First-principles data

Task: estimate the LDA result for t-phase HfO2 (space group P42/nmc) with 75 cation% Zr (stress-free, one quasi-random Zr24Hf8O64 cell) (remark: the same calculation in r2SCAN+rVV10 missed its lab check).
Answer: energy relative to the polar Pca21 phase 24.6 meV per formula unit

Task: estimate the r2SCAN result for vacancy-compensated Sc-doped Hf0.5Zr0.5O2 in the antipolar Pbca structure, 6.25% Sc on cation sites, 1.56% V_O on O sites (stress-free, one quasi-random Hf15Zr15Sc2O63 cell) (remark: not checked against measurements).
Answer: energy relative to the polar Pca21 phase -10.3 meV per formula unit

Task: estimate the HSE06 on r2SCAN+rVV10 geometries result for antipolar Pbca-ZrO2 with 3.12% of the host cations replaced by calcium and 3.12% by molybdenum (stress-free, one quasi-random Zr30CaMoO64 cell) (remark: not checked against measurements).
Answer: energy relative to the polar Pca21 phase -6.1 meV per formula unit

Q: What does HSE06 on r2SCAN+rVV10 geometries give for t-phase Hf0.5Zr0.5O2 (space group P42/nmc) with 6.25 cation% C (stress-free, one quasi-random Hf15Zr15C2O64 cell) (remark: the same calculation in r2SCAN+rVV10 missed its lab check; the tetragonal cell is distorted, and is tetragonal only on average)?
A: The energy relative to the polar Pca21 phase is 14.6 meV per formula unit.

Task: estimate the r2SCAN result for Al,Sc-codoped m-ZrO2 (P21/c), 6.25% Al and 6.25% Sc per cation site, compensating V_O on 3.12% of O sites (stress-free, one quasi-random Zr28Al2Sc2O62 cell) (remark: not checked against measurements; a more distorted form of the stress-free polar phase is lower).
Answer: energy relative to the polar Pca21 phase -51.0 meV per formula unit

Q: What does r2SCAN+rVV10 give for Hf0.5Zr0.5O2 with the monoclinic P21/c structure, Co acceptors on 9.38% of the cation sublattice, O-site vacancies (4.69%) providing charge compensation (stress-free, one quasi-random Zr15Hf14Co3O61 cell) (remark: not checked against measurements)?
A: The energy relative to the polar Pca21 phase is -34.8 meV per formula unit.

Q: What does LDA give for monoclinic HfO2 (P21/c) with compensating vacancies on 3.12% of the O sites and 12.5 cat.% Al successively filling adjacent cation planes perpendicular to the b axis of the polar phase (stress-free, Hf28Al4O62 cell) (remark: not checked against measurements)?
A: The energy relative to the polar Pca21 phase is -45.2 meV per formula unit.

Task: estimate the r2SCAN result for antipolar orthorhombic Hf0.5Zr0.5O2 (Pbca) with 3.12% of the cations replaced by Ga and 1.56% of the anions by F (stress-free, one quasi-random Zr16Hf15GaO63F cell) (remark: not checked against measurements).
Answer: energy relative to the polar Pca21 phase -7.6 meV per formula unit

Q: What does r2SCAN give for HfO2 with the monoclinic P21/c structure, In acceptors on 6.25% of the cation sublattice, O-site vacancies (1.56%) providing charge compensation (stress-free, one quasi-random Hf30In2O63 cell) (remark: not checked against measurements)?
A: The energy relative to the polar Pca21 phase is -59.2 meV per formula unit.

Task: estimate the HSE06 on r2SCAN+rVV10 geometries result for non-polar orthorhombic (Pbcn) Hf0.5Zr0.5O2 with Lu on 12.5% of the cation sites and Ta on 12.5% of the cation sites (stress-free, one quasi-random Hf12Zr12Lu4Ta4O64 cell) (remark: not checked against measurements).
Answer: energy relative to the polar Pca21 phase -7.4 meV per formula unit

Task: estimate the PBEsol result for Hf0.5Zr0.5O2 in the monoclinic P21/c phase, La substituting on 6.25% of cation sites and F on 3.12% of anion sites (stress-free, one quasi-random Hf15Zr15La2O62F2 cell) (remark: not checked against measurements).
Answer: energy relative to the polar Pca21 phase -38.4 meV per formula unit

Task: estimate the r2SCAN+rVV10 result for tetragonal (P42/nmc) HfO2 with V on 6.25% of the cation sites and N on 3.12% of the anion sites (stress-free, one quasi-random Hf30V2O62N2 cell) (remark: this method missed its lab check).
Answer: energy relative to the polar Pca21 phase 37.6 meV per formula unit

Task: estimate the r2SCAN+rVV10 result for the antipolar Pbca phase of Hf0.5Zr0.5O2 with 12.5% of the cations replaced by La, another 6.25% by Ti and 3.12% of the O atoms removed for charge compensation (stress-free, one quasi-random Hf13Zr13La4Ti2O62 cell) (remark: not checked against measurements).
Answer: energy relative to the polar Pca21 phase -18.6 meV per formula unit

Task: estimate the r2SCAN+rVV10 result for non-polar orthorhombic (Pbcn) Hf0.5Zr0.5O2 with In on 12.5% of the cation sites and Ta on 12.5% of the cation sites (stress-free, one quasi-random Hf12Zr12In4Ta4O64 cell) (remark: not checked against measurements).
Answer: energy relative to the polar Pca21 phase 39.4 meV per formula unit

Task: estimate the HSE06 on r2SCAN+rVV10 geometries result for m-phase Hf0.5Zr0.5O2 (P21/c) containing aluminum at 3.12% and tantalum at 3.12% of all cations (stress-free, one quasi-random Hf15Zr15AlTaO64 cell) (remark: not checked against measurements).
Answer: energy relative to the polar Pca21 phase -67.7 meV per formula unit

Q: What does HSE06 on r2SCAN+rVV10 geometries give for Cd-doped tetragonal (P42/nmc) ZrO2 with Cd on 3.12% of cation sites and compensating vacancies on 1.56% of O sites (stress-free, one quasi-random Zr31CdO63 cell) (remark: the same calculation in r2SCAN+rVV10 missed its lab check)?
A: The energy relative to the polar Pca21 phase is 22.4 meV per formula unit.